Calculated properties

| Crystal | Space group | System | Theory | Remark | Result |
|---|---|---|---|---|---|
| a-InGaZnO4 cooled at a rate of 270 × 10¹² K/s | - | O atom (bonded to 1 In, 1 Ga and 1 Zn; to 2 In, 1 Ga and 1 Zn without the defect; 1.85 Å from the defect) at interstitial H (charge -1; as a hydroxyl; nearest metals Zn at 2.3 Å, In at 2.5 Å, In at 2.6 Å, In at 2.7 Å and In at 2.9 Å) | r²SCAN | not checked against measurements; a learned potential made the glass; metals trap two of the electrons, and in HSE06 such forms are almost never as stable as charge +1; without the cell's charged background, about 0.2 eV higher per unit of positive charge; with the core hole its sign may differ | initial-state O 1s binding-energy shift (relative to its element's mean in the defect-free film) -0.14 eV; initial-state O 1s binding-energy shift (relative to the same atom without the defect) -1.06 eV |
| interstitial H near the interface of monoclinic ZrO2(001) on amorphous SiO2 | - | 0.9 Å into the amorphous SiO2 from interface 1, bonded to 1 O at charge +1, bonded to 1 Si at charge -1 | HSE06 | one site in one model; includes a wider rearrangement of the stack; its depth differs with its charge; this method missed its lab check | transition level above valence band of monoclinic ZrO2 (+1/-1) 4.28 eV; transition level below conduction band of monoclinic ZrO2 (+1/-1) 0.93 eV; transition level above valence band of amorphous SiO2 (+1/-1) 4.81 eV; transition level below conduction band of amorphous SiO2 (+1/-1) 2.66 eV |
| SrAu3In3 | Pmmn, #59 | r²SCAN geometry, a < b < c setting | HSE06 | - | ballistic conductance per area (across the (111) plane) 0.447 ×10¹⁵ S/m² |
| baddeleyite (ZrO2) | - | complex of hydrogen in an interstitial position and hydrogen in an interstitial position, charge +1, spin 1/2, about C1 symmetry, nucleus: Zr with 7 O at 2.07 to 2.27 Å, 3.25 Å from the atom with the most spin | HSE06 | this charge is never the stable one | net spin on the atom (in its Voronoi cell) 0.146 electrons; net s spin on the atom (in its PAW sphere) 0.010 electrons; net p spin on the atom (in its PAW sphere) 0.001 electrons; net d spin on the atom (in its PAW sphere) 0.102 electrons; net f spin on the atom (in its PAW sphere) 0.001 electrons |
| RuAl | Pm-3m, #221 | self-supporting film (orientation (110), thickness 0.63 nm), 3 atomic planes, ordered array of 7.9 Cl adatoms per nm² on the upper surface | r²SCAN | magnetic here, unlike the bulk, perhaps spuriously | height of Cl above the film's highest atom 1.74 Å; shortest distance from adsorbed Cl to Al 2.40 Å; shortest distance from adsorbed Cl to Ru 2.73 Å; shortest distance from adsorbed Cl to Cl 2.98 Å |
| gaseous HfH3 | - | name: hafnium trihydride | ωB97M-V without VV10//ωB97X-D3(BJ) | not checked against measurements | mean static electronic polarizability 8.48 Å³ |
| Si-I | - | complex of substitutional nitrogen and substitutional nitrogen, charge 0, D3d symmetry, local vibrational mode: the highest of 2, shared by the defect's N and N, 2-fold degenerate | r²SCAN | - | share of the mode's kinetic energy (on the other of the defect's two N) 0.41; share of the mode's kinetic energy (on one of the defect's two N) 0.38; share of the mode's kinetic energy (on a Si 1.83 Å from the defect's N, the highest in share of 6 such) 0.04; share of the mode's kinetic energy (on a Si 1.83 Å from the defect's N, the 2nd highest in share of 6 such) 0.04; share of the mode's kinetic energy (on a Si 1.83 Å from the defect's N, the 3rd highest in share of 6 such) 0.03; share of the mode's kinetic energy (on a Si 1.83 Å from the defect's N, the 4th highest in share of 6 such) 0.03 |
| bare NiSi(010), in the setting Pnma, whose b is the shortest axis | - | Cl atom (bonded to Si, and to Si of the surface) of intact adsorbed SiMeCl3, coverage 0.89 per nm² | RPBE ΔSCF on r²SCAN+rVV10 geometries | its lab check passed, but had no case like this; the thin slab distorts; the surface is metastable, as it has a lower form; at best metastable, as a reacted form is lower | core-level Cl 2p3/2 binding energy (from the Fermi level, calibrated to one measured line) 199.69 eV |